Compound, Symmetry, Method, Remark, Mixing enthalpy with respect to P4/mmm Sr6PbSnO2 and P4/mmm Ba6PbSnO2 [meV atom⁻¹]
tetragonal Ba2Sr4PbSnO2, P-4m2, PBE0, doubtful: it includes the strain energy of another functional's geometry, 23.65